crystal; symmetry; system; method; remark; result; lab value
SnGe3HfSiN8; Pm; -0.75% uniaxial strain along [100]; MACE-MPA-0 (machine-learned potential); -; "energy relative to the unstrained cell 0.194 meV/atom; uniaxial stress, positive in tension -0.612 GPa"; -
NaLaRu2O6; Amm2; -; PBE; -; "density of states within about 0.2 eV of the Fermi level 0.541 states/eV per atom; spin polarisation near the Fermi level -3.21 %; largest spin moment on one atom 0.455 μB"; -
ordered W0.5Mo0.5O3; -; sheet, +2% uniaxial strain in its plane, at right angles to a shortest lattice vector; PBE; -; "lattice constant a 3.710 Å; lattice constant b 3.927 Å; mean distance to the nearest neighbour 1.782 Å; height between the outermost atoms 6.400 Å; shortest distance from O to its first shell of neighbours 1.680 Å; longest distance from O to its first shell of neighbours 2.132 Å"; -
zinc-blende InAs; F-43m; -2.4% biaxial strain in the (001) plane; PBE0; -; calculated band gap 0.49 eV; unstrained InAs (cubic, F-43m): band gap 0.36 eV (300 K)
Fe6CoPt; P4/mmm; -3% uniaxial strain along [110]; r2SCAN; -; magnetic moment 2.48 μB per atom; -
Mn2Nb4Si5; Ibam; -; PBE; -; volume 14.5 Å³ per atom; -
Tl2In2IClBr2; P4mm; -; PET-OMAD-S (machine-learned potential); -; volume 30.4 Å³ per atom; -
platinum diselenide; -; sheet, +1.2% biaxial strain in its plane; revPBE; -; "energy relative to the unstrained cell 3.871 meV/atom; mean in-plane stress, positive in tension 1.008 N/m"; -
zirconium silicate; P2_1/m; -; PBEsol; -; "density 4.730 g/cm³; mean distance to the nearest neighbour 1.739 Å; lattice constant a 5.354 Å; lattice constant b 3.584 Å; lattice constant c 6.845 Å; β of the conventional cell 101.5 °"; ZrSiO4 (phase not stated): density 4.56 g/cm³ (tetragonal)
In5GaTe2Se4; P3m1; +1% uniaxial strain along [11-20]; PBE+D3(BJ); -; "energy relative to the unstrained cell 0.457 meV/atom; uniaxial stress, positive in tension 0.496 GPa"; -
Li2TaNbO6; R3; +2.25% biaxial strain in the (10-10) plane; PBEsol; doubtful; electron effective mass 2.38 electron masses; -
Bi3Sb; R3m; +0.5% biaxial strain in the (0001) plane; PBEsol+D3(BJ); -; volume 32.3 Å³ per atom; -